Crystal & Symmetry & Method & Remark & Result \\
\hline
KAg3S2 & #12 & DFT-HSE06 & - & calculated energy band gap 1.08 eV \\
Nb2Rh6B & #164 & DFT-r2SCAN & - & E_form -0.51 eV/atom \\
Zr4NiZn & #97 & DFT-r2SCAN & - & calculated energy band gap 0.00 eV \\
NaGeCl3 & Pnma & G0W0 with the Bethe-Salpeter equation (from r2SCAN) & - & calculated G0W0+BSE optical gap 5.18 eV; lowest direct exciton energy (G0W0+BSE) 5.24 eV; calculated exciton binding energy included in the optical gap 0.90 eV \\
NaMgN & #129 & DFT-r2SCAN & - & crystallographic density Dx 2.51 g/cm3; formation energy ΔEcp relative to the most competing phases 86 meV atom⁻¹; cohesive energy (E_coh) 2.97 eV/atom \\
LiCoF4 & #4 & a study of an altermagnet's splitting in HSE06 (with r2SCAN's k-mesh correction) & from a coarse k-mesh & mean AM spin splitting at the HSE06 level 0.044 eV \\
Nb2SiTe4 & P21/c & DFT-r2SCAN & - & V/N 27.5 Å3/atom \\
CsNaRu2O6 & #12 & r2SCAN+rVV10 & - & calculated energy band gap 1.07 eV \\